Computed values

[r2SCAN] amorphous InGaZnO4 of low density (4.75 g/cm³), O vacancy (charge +1; the missing O was bonded to 1 In and 2 Ga; nearest metals Ga at 1.9 Å, In at 2.2 Å, Ga at 2.6 Å, Zn at 3.2 Å and Zn at 3.3 Å) (remark: not checked against measurements; a learned potential made the glass; this form is never the stable one in HSE06): standard deviation of the whole ESR pattern from In, Ga and H hyperfine splittings = 115.6 mT, standard deviation of the whole ESR pattern from In, Ga and H hyperfine splittings (without the nucleus that adds most) = 52.2 mT, participation ratio of the spin (as a share of a cell of about 170 atoms) = 0.054